Computed values

an O vacancy in amorphous In-Zn oxide (In:Zn = 1:1), 162-atom sample no. 7
functional: HISS
remark: a learned potential made the glass; not checked against measurements; corrected for the glass's own relaxation
long-range migration barrier from the lowest-energy site, charge state +2: 1.58 eV

a-In–Ga–Zn–O with cation ratio In:Ga:Zn = 1:1:2, O atom (bonded to 2 In and 2 Zn at 2.00 to 2.26 Å), quenched, defect-free, sample ID 4
functional: HSE06 on r2SCAN geometries
remark: such values missed their lab check; a learned potential made the glass
oxygen-17 quadrupolar coupling C_Q: 4.40 MHz

zinc selenide ZnSe (space group F-43m, No. 216), four-layer hexagonal inclusion on (111), two interfaces together, periodic repeat of 52 Å
functional: HSE06 on r2SCAN geometries
remark: not checked against measurements; a shift away from the gap comes only from the repetition
calculated band-gap shrinkage: -0.002 eV
valence band maximum relative to that of the perfect crystal: 0.013 eV
conduction band offset relative to the perfect crystal (positive upward): 0.015 eV

gas-phase dissociative electron attachment e⁻ + SbMe2(SMe) → SbMe2 + SMe⁻
functional: CCSD(T)//ωB97X-D3(BJ)
remark: not checked against measurements
Eth (thermochemical, 0 K): 0.74 eV

a-In–Ga–Zn–O with cation ratio In:Ga:Zn = 4:2:3, O atom (bonded to 1 In, 1 Ga and 2 Zn; 3.54 Å from the defect) at interstitial H (charge -1; as a hydroxyl; nearest metals Zn at 2.4 Å, Zn at 2.6 Å, Ga at 2.7 Å, In at 2.8 Å and In at 2.8 Å)
functional: r2SCAN
remark: not checked against measurements; a learned potential made the glass; metals trap two of the electrons, and in HSE06 such forms are almost never as stable as charge +1; without the cell's charged background, about 0.2 eV higher per unit of positive charge; with the core hole its sign may differ
initial-state ΔBE(O 1s) vs. the O mean in the defect-free film: 0.04 eV
ΔEB(O 1s, initial state) with respect to the same site in the defect-free cell: -0.19 eV

wurtzite Al0.83Sc0.17N doped with 2.08% Lu on the cation sites, 0 GPa, Al39Sc8LuN48 quasirandom supercell, single configuration, one polar domain
functional: PBEsol
remark: the same calculation in r2SCAN+rVV10 missed its lab check
piezoelectric charge coefficient (d33): 12.8 pm/V
piezoelectric charge coefficient (d31): -5.0 pm/V
piezoelectric charge coefficient (d15): -3.2 pm/V
thin-film piezoelectric coefficient d33,f along c, substrate-clamped: 7.99 pm/V

SiC (space group F-43m, No. 216), intrinsic stacking fault (ISF) on (111), p = 2×10²⁰ cm⁻³
functional: PBEsol on r2SCAN geometries
remark: not checked against measurements
fault energy per unit area: -4.9 mJ/m²

Zn(C2H5)F(ads) → ZnF(ads) + C2H5(ads) on Ru(0001)
functional: rev-vdW-DF2
remark: the saddle is mainly another motion than the bond's breaking
Zn-C bond length in the transition state (breaking bond): 2.06 Å
ν_imag of the transition state (magnitude, slab frozen): 81 cm⁻¹
net atomic Bader charges summed over the adsorbate in the transition state: -0.29 e
ΔE_ZPE‡ for the forward reaction: -0.03 eV

free pair of neutral germanium and osmium atoms, most stable electronic state found, E = 0 for the dissociated atoms
functional: scalar-relativistic r2SCAN
remark: not checked against measurements; lacks spin-orbit coupling, which matters here
interatomic potential energy U(r) at r = 1 Å: 180.9 eV
interatomic potential energy U(r) at r = 1.1 Å: 113.0 eV
interatomic potential energy U(r) at r = 1.2 Å: 70.88 eV
interatomic potential energy U(r) at r = 1.3 Å: 44.36 eV
interatomic potential energy U(r) at r = 1.4 Å: 26.72 eV
interatomic potential energy U(r) at r = 1.5 Å: 15.12 eV

amorphous In-Ga-Zn oxide (In:Ga:Zn = 1:2:1), O atom (neighbours Zn at 2.06 Å (which has 4 O), Zn at 2.06 Å (4 O), In at 2.17 Å (5 O), In at 2.19 Å (5 O); 2.94 Å from the defect) at an O vacancy holding one H (charge 0; as H on metal; the missing O was bonded to 3 In and 1 Ga; nearest metals Ga at 2.2 Å, In at 2.4 Å, In at 2.5 Å, In at 2.6 Å and Zn at 3.1 Å)
functional: r2SCAN
remark: a learned potential made the glass; it may ionize in a larger cell; this form is never the stable one in HSE06
Ns↑ − Ns↓ in the atom's PAW sphere: 0.011 electrons
atomic p spin population (PAW sphere): 0.074 electrons

gas-phase reaction WOBr4 + NH3 → WOBr3(NH2) + HBr
functional: transition-state theory on r2SCAN-D4//ωB97M-V
remark: not checked against measurements; the program warned about an electronic state; the barrier from the reactants' complex may be much higher
lg(k′/s⁻¹) at 200 °C and 100 Pa coreactant partial pressure, pseudo-first-order: -2.8
lg(k′/s⁻¹) at 300 °C and 100 Pa coreactant partial pressure, pseudo-first-order: -1.9
lg(k′/s⁻¹) at 400 °C and 100 Pa coreactant partial pressure, pseudo-first-order: -1.2

Hf0.5Zr0.5O2:Mn (Pca2₁, 3.12% cation-site substitution, 1.56% of O sites vacant for charge balance), cell and ions relaxed to zero stress, single Zr16Hf15MnO63 SQS cell, single-domain state, 1 along the long axis, 3 along P measured from the fluorite phase
functional: r2SCAN+rVV10
remark: not checked against measurements
piezoelectric charge coefficient (d33): -2.0 pm/V
piezoelectric charge coefficient (d31): -2.1 pm/V
piezoelectric charge coefficient (d32): -2.7 pm/V
piezoelectric charge coefficient (d15): -2.4 pm/V
piezoelectric charge coefficient (d24): 7.7 pm/V
thin-film piezoelectric coefficient d33,f along c, substrate-clamped: -3.51 pm/V

Mg at the Cu(111)/β-Si3N4(0001) coincidence interface, 1 solute per 0.50 nm², 9:1 surface unit cell match, twist angle 0°, Si3N4 strain -0.3% and -0.3%
functional: RPBE
remark: not checked against measurements; an idealized interface, with no sites tried inside the Si3N4
impurity segregation energy from substitutional solution in bulk copper, energetically most favourable site (negative if bound): -0.78 eV

gaseous GeF3Cl, name: chlorotrifluorogermane
functional: ωB97X-D3(BJ)
Hirshfeld charge on Ge: 0.67 e
Hirshfeld net atomic charge on each fluorine: -0.20 e
Hirshfeld charge on Cl: -0.06 e

Σ3 (33-1)/(1 1 13) asymmetric tilt boundary with a [1-10] tilt axis in diamond-structured Si
functional: HSE06
remark: not checked against measurements
interfacial energy of the grain boundary: 0.872 J/m2

clean (111) surface of copper, reaction CoCp2 → Co(C5H5)* + C5H5* (CoCp2 = bis(cyclopentadienyl)cobalt) at a full inhibitor layer of butanethiol (bound by BuSH → C4H9S* + ½ H2; 6.1 per nm²), less one molecule per cell,, 1.48 nm² of surface per supercell
functional: optB88-vdW//r2SCAN+rVV10
remark: not checked against measurements; a surface atom is drawn up, over an unknown barrier; from a constrained structure, not a true saddle
TS energy relative to separated reactants: 3.15 eV
reaction barrier from the adsorbed state: 3.85 eV
change in transition-state energy due to the inhibitor (inhibited − uninhibited, most favorable site on each): 2.53 eV